{"compound": "tetragonal Ca₂TeSe", "space_group": "P4/mmm, no. 123", "system": "(3,3) superlattice", "method": "GGA-PBE", "hole mass (harmonic mean over directions) [m_e]": 0.352}
{"compound": "orthorhombic KLaHf₂O₆", "space_group": "Pmm2, no. 25", "method": "optB88-vdW", "remark": "doubtful", "hole mass (harmonic mean over directions) [m_e]": 1.384}
{"compound": "trigonal ZnCdTe₂", "space_group": "P3m1, no. 156", "system": "(2,2) superlattice", "method": "GGA-PBE", "hole mass (harmonic mean over directions) [m_e]": 0.185}
{"compound": "tetragonal CsRbSe", "space_group": "P4/nmm, no. 129", "system": "(1,1) superlattice", "method": "GGA-PBE", "remark": "doubtful", "hole mass (harmonic mean over directions) [m_e]": 2.757}